Simulation summary

We ran PW91 on the (11-20) surface of LuF3 [P-3m1] (5.8 Å film) and found that its electron affinity χ is 1.35 eV. As measured, SnO2 (P42/mnm) has an electron affinity of 4.8 eV. When the (0001) face of tin oxide (SnO<sub>2</sub>) [P3<sub>1</sub>21] (film thickness 8.5 Å) is calculated with GGA-PBE, the electron affinity χ is 5.73 eV. When an atomically thin sheet of MoSSe [P3m1] (number of layers: 3) is calculated with r²SCAN+rVV10 (remark: doubtful), the electron affinity χ is 3.92 eV. When the (010) surface of YPb2VO6 [Amm2] (9.3 Å film) is calculated with vdW-DF, the electron affinity χ is 3.59 eV. We ran GGA-PBEsol on the (11-20) face of GeSiCSn [P3m1] (film thickness 3.7 Å) and found that its electron affinity χ is 4.10 eV. When the (110) face of cesium potassium sulfide (CsKS) [F-43m] (film thickness 8.2 Å) is calculated with RPBE, the electron affinity χ is 0.79 eV. We ran revPBE on an atomically thin sheet of hafnium sulfide (HfS<sub>2</sub>) and found that its electron affinity χ is 4.89 eV. We ran DFT-LDA on the (11-20) face of Pb<sub>2</sub>SSe [R-3m] (film thickness 8.5 Å) and found that its electron affinity χ is 3.81 eV. We ran HSE06@PBE on an atomically thin sheet of W<sub>2</sub>S<sub>3</sub>Se [Cm] (number of layers: 3) (remark: doubtful) and found that its electron affinity χ is 4.49 eV. We ran HSE06@PBE on the (010) surface of SnGe2Te3 [Cm] (4.3 Å film) and found that its electron affinity χ is 3.90 eV. Measurements on AlN (P63mc) find an electron affinity of 1.9 eV. When the (110) face of aluminum nitride (AlN) [F-43m] (film thickness 4.7 Å) is calculated with r2SCAN meta-GGA, the electron affinity χ is 3.24 eV. When the (110) surface of HfZrO4 [I41/a] (7.1 Å film) is calculated with GGA-PBE, the electron affinity χ is 2.27 eV. We ran DFT-LDA on an atomically thin sheet of SnBiSbTe<sub>4</sub> [R3m] (number of layers: 2) and found that its electron affinity χ is 4.62 eV. When the (0001) surface of beta-Ge3N4 [P63/m] (6.2 Å film) is calculated with r2SCAN meta-GGA, the electron affinity χ is 5.05 eV. When an atomically thin sheet of Bi<sub>3</sub>SbTe<sub>6</sub> [Pm] (number of layers: 2) is calculated with DFT-LDA, the electron affinity χ is 4.71 eV. We ran GGA-PBEsol on the (100) surface of YTaO4 [P21] (15.3 Å film) and found that its electron affinity χ is 3.98 eV.